First-principles data

Crystal	System	Method	Remark	Mean ICOHP per S–Ti bond, added S with 2 Ti neighbours [eV]	Average S–Ti ICOBI of added S atoms coordinated to 2 Ti
anatase TiO$_2$(001), initially bare, in which S has replaced 0.8 O nm⁻²	cell area 1.28 nm²	r2SCAN+rVV10	from a provisional projection; the starting surface has a lower form	-3.86	0.93